First-principles data

According to r2SCANh, Y4Bi8Ta3NbO28 in P2/m has a calculated band gap of 2.95 eV.

According to DFT (r2SCAN), ordered Hf$_{0.75}$Zr$_{0.25}$N in P$\bar{6}$m2 has a bulk modulus of 268 GPa.

According to DFT (r2SCAN), LiMn$_6$Ge$_6$ in P6/mmm has a volume of 14.2 Å³ per atom.

According to DFT (r2SCAN), SrMg$_2$As$_2$ in P$\bar{3}$m1 has a volume of 24.9 Å³ per atom.

According to DFT (r2SCAN), CuPtSbS$_2$ in Cmc2$_1$ has a shear modulus of 45 GPa and a Young's modulus of 118 GPa.

At the DFT (r2SCAN) level, Zr$_6$N in P$\bar{3}$m1 shows a density of 6.52 g/cm³, an energy above competing phases of 43 meV/atom, a cohesive energy of 6.11 eV/atom and a states at Fermi level of 0.79 per eV per atom.

At the DFT (r2SCAN) level, interstitial B in HfZr2C2 in C2/c shows a binding energy of one added B atom of 1.34 eV, a volume that one added B atom takes up of 3.8 Å³ and a change of the cell's net moment with one B atom added of 0.00 μB.

According to a hydrogen-like model (on r2SCAN+rVV10's band mass), Br on Se's site in Sr2SeBr2 in P-3m1 (remark: a hydrogen-like estimate) has a defect's donor level by HSE06, below the conduction-band bottom of 0.17 eV and a defect's deepest level by HSE06, from the nearer band edge of 0.17 eV.

At the DFT (r2SCAN) level, Ti$_2$In$_2$N in R$\bar{3}$m shows a mean linear thermal expansion at 300 K in the full quasi-harmonic approximation by r2SCAN of 10.0 10⁻⁶/K, a share of the positive part of the expansion at 300 K that modes with a negative Grüneisen parameter cancel, by r2SCAN of 0.00 %, a lowest thermal expansion in any direction at 300 K by r2SCAN of 8.0 10⁻⁶/K and a highest thermal expansion in any direction at 300 K by r2SCAN of 12.7 10⁻⁶/K.

According to DFT (r2SCAN), Mg2SeS in I-42d has a bulk modulus of 55 GPa.

According to r2SCAN+rVV10, Sr$_2$PdCu in P2$_1$/m has a net moment of 0.00 μB per atom.

At the DFT (r2SCAN) level, TiCo2B4 in Immm shows a density of 6.18 g/cm³, an energy above competing phases of 60 meV/atom, a cohesive energy of 6.14 eV/atom and a states at Fermi level of 0.35 per eV per atom.

At the DFT (r2SCAN) level, VFeB in P$\bar{6}$2m shows an energy of formation of -0.51 eV per atom.

At the DD-r2SCANH with spin-orbit coupling level, BaLaCuS$_3$ in Pnma shows a calculated band gap of 2.17 eV.

At the DFT (r2SCAN) level, LaPdCu in P$\bar{6}$m2 shows a net moment of 0.00 μB per atom.

At the DFT (r2SCAN) level, Zr4O5N2 in I4cm shows an energy of formation of -3.13 eV per atom.

At the r2SCAN+rVV10 level, H in an interstitial position (H$_{i}$) in HgSn$_3$SbP in P2$_1$/m shows a binding energy of one added H atom of -0.52 eV, a volume that one added H atom takes up of 5.6 Å³ and a change of the cell's net moment with one H atom added of 0.00 μB.

According to DFT (r2SCAN), a TlAlSiO$_4$(0 1 0) slab in P2$_1$/c has a semilocal electron affinity of 3.16 eV and a semilocal ionisation energy of 7.11 eV.

At the DFT (r2SCAN) level, ThSc$_2$Fe$_9$ in R$\bar{3}$m shows a density of 7.69 g/cm³, an energy above competing phases of 6 meV/atom, a cohesive energy of 4.74 eV/atom and a states at Fermi level of 0.54 per eV per atom.

According to r2SCAN+rVV10, K3Mg2F7 in I4/mmm has a shear modulus of 35 GPa and a Young's modulus of 89 GPa.

According to r2SCAN+U, Y$_{24}$Cu$_7$FeO$_{48}$ in P$\bar{1}$ (remark: the magnetic order is undecided) has a net moment of 0.04 μB per atom.

According to RPBE, a KMo$_3$Te$_3$(10$\bar{1}$0) slab in P6$_3$/m (slab: large) (remark: relaxed again to a volume 10% larger than its try's) has an adsorption energy of F by RPBE of -0.90 eV, an adsorption energy of NH2 by RPBE of 0.88 eV and an adsorption energy of F less that of NH2 by RPBE of -1.78 eV.

At the DFT (r2SCAN) level, an ordered Mg$_{0.5}$Cd$_{0.5}$SnP$_2$(1 2 1) slab in I$\bar{4}$ shows a surface energy of 0.83 J/m².

According to DFT (r2SCAN), the (130) surface of Hf4N5 in I4/m has a work function of 2.62 eV.

At the DFT (r2SCAN) level, Zr$_2$Be$_{17}$ in R$\bar{3}$m shows a density of 3.12 g/cm³, an energy above competing phases of -26 meV/atom, a cohesive energy of 4.25 eV/atom and a states at Fermi level of 0.16 per eV per atom. Measurements on Zr2Be17 (R-3m) find a density of 3.081 g/cm³ (X-ray density).

According to r2SCAN+rVV10, Ca$_3$Ni$_2$Al$_9$ in Immm has a calculated band gap of 0.00 eV.

At the r2SCAN+rVV10 level, Li2GeF6 in P42/mnm shows a bulk modulus of 63 GPa.

At the DFT (r2SCAN) level, NaMn4N4 in I4/m shows a density of 5.09 g/cm³, a cohesive energy of 4.20 eV/atom and a states at Fermi level of 0.339 per eV per atom.

According to DFT (r2SCAN), C in an interstitial position (C$_{i}$) in Sr$_4$Pd$_5$Zn$_3$ in P$\bar{6}$m2 (remark: with one Pd atom pushed out of its site, with the framework broken) has a binding energy of one added C atom of -1.97 eV.

At the DFT (r2SCAN) level, an ordered Hf$_{2.5}$Zr$_{2.5}$Ga$_3$(1 2 0) slab in Amm2 shows a surface energy of 2.01 J/m².

According to r2SCAN+U+rVV10, cubic strontium titanate in Pm$\bar{3}$m has a net moment of 0.00 μB per atom.

According to DFT (r2SCAN), Ca$_3$Ni$_2$As$_3$ in Cmcm has a density of 4.88 g/cm³, an energy above competing phases of 58 meV/atom, a cohesive energy of 3.97 eV/atom and a states at Fermi level of 0.46 per eV per atom.